C6O3N6 in P21, (10-2) surface
functional: r2SCAN+rVV10
surface energy: 0.15 J m-2

TiCo2B4 in Immm, (112) surface
functional: r²SCAN
remark: on (112), O next to Ti, H to B and Ti
E_a(H₂O* dissociation, r2SCAN): 0.71 eV
E_FS(H₂O dissociation, adjacent fragments, r²SCAN): -1.06 eV
E_TS(H₂O dissociation, r²SCAN): -0.174 eV

CeFe2Si2 in I4/mmm
functional: r²SCAN
net magnetic moment μ: 1.19 μ_B/atom

tetragonal Ca₂Pt₄As₂P in I4̄m2, no. 119
functional: r²SCAN
calculated VBM–CBM gap: 0.00 eV

monoclinic manganese(II) metasilicate in C2/c, no. 15
functional: r2SCAN+U
calculated E_g^dir: 3.37 eV

tetragonal Ba₆Sb₃O₂ in I4/mmm, no. 139
functional: r2SCAN+rVV10
crystal density: 5.22 g/cm³
E_compound − E_competing phases: 56 meV atom⁻¹
cohesive energy of the solid: 4.34 eV per atom
DOS at the Fermi level: 0.57 per eV per atom

tetragonal Zr₂N in P4₂/mnm, no. 136
functional: r²SCAN
surface energy γ of the lowest-energy face in its most stable termination: 1.93 J m-2

monoclinic GdRuO₄ in C2/c, no. 15
functional: r2SCAN+rVV10
average volume per atom: 12.2 Å^3/atom

rhombohedral Pt₃Te₂ in R32, no. 155, (101̄0) slab
functional: r²SCAN
surface energy: 0.73 J m-2

orthorhombic LiCuSe₂ in Pnnm, no. 58
functional: HSE06
calculated VBM–CBM gap: 0.43 eV

rhombohedral Y₃MgCu₄ in R3̄m, no. 166
functional: r²SCAN
average volume per atom: 19.5 Å^3/atom

tetragonal Sr₂PtTiO₆ in I4/m, no. 87, (110) slab
functional: r²SCAN
remark: may be polar
surface energy: 1.39 J m-2

orthorhombic LaPb₂Bi₂ in Cmcm, no. 63
functional: r²SCAN
calculated VBM–CBM gap: 0.00 eV

orthorhombic AgSc₁₆Mo₇O₄₈ in Fmmm, no. 69
functional: r²SCAN
rigidity modulus: 86 GPa
elastic modulus: 224 GPa

monoclinic Ti₄Zn₂O in C2/m, no. 12
functional: r²SCAN
average volume per atom: 14.2 Å^3/atom

triclinic LiGeSbTe₃ in P1, no. 1
functional: r2SCANh
calculated E_g^dir: 0.82 eV
bandgap calculated with spin–orbit coupling (SOC): 0.74 eV
crystal density: 5.50 g/cm³
E_compound − E_competing phases: 34 meV atom⁻¹